Simulation summary

r2SCAN meta-GGA run on CoNi3Be4 in Im-3m finished: bulk modulus = 205 GPa